## In2SrSe4 in Fddd, No. 70, Sn-on-In substitution, Wyck. 32h, x/a = 0.12, y/b = 0.25, z/c = 0.49
DD-RSH-CAM results
transition level above valence band (+1/0): 2.27 eV
transition level below conduction band (+1/0): 0.74 eV
transition level above valence band (0/-1): 2.38 eV
transition level below conduction band (0/-1): 0.63 eV

## ZrHfO4 in Pc, No. 7, pair made of a Sr-on-Hf substitution and an Y-on-Zr substitution, chemically ordered alloy
DFT (r2SCAN) results
transition level above valence band (-1/-3): 0.53 eV